compound; system; functional; remark; forward activation barrier from the adsorbed reactant [eV]
ligand dissociation step on Ru(0001) (SiHOC(CF3)(CHC(CF3)(O))* → hfac* + SiH*); hfac: hexafluoroacetylacetonate; RPBE//rev-vdW-DF2; -; 0.35
reaction Mo(CH3C(O)CC(CH3)O)(acac)2* → Mo(acac)2* + CH3C(O)CC(CH3)O* on Mo(110); acac: acetylacetonate; optB88-vdW//rev-vdW-DF2; the same calculation in rev-vdW-DF2 missed its lab check; 0.66
the reaction CO2* → CO* + O* on Rh(111) precovered with 6.0 O per nm²; 1.01 nm² cell; RPBE//rev-vdW-DF2; "the barrier may be too high, as the path starts above the reactants' lowest state; the reactant is unbound in this method, so this means little"; 1.78
reaction Ti(N(CH3)2)2* → Ti(N(CH3)2)* + N(CH3)2* on Si/Ti-terminated C54-TiSi2(131) (axes a < b < c); -; optB88-vdW//rev-vdW-DF2; the same calculation in rev-vdW-DF2 missed its lab check; 1.66
the reaction Ir(CH2CHCH2)(CO)3* → Ir(CO)3* + CH2CHCH2* on Ir(111); -; optB88-vdW//rev-vdW-DF2; "the same calculation in rev-vdW-DF2 missed its lab check; a bond is so stretched that an adsorbate may be little more than its pieces; a ligand is bound by another atom than usual; it probably has a faster way to split"; 0.64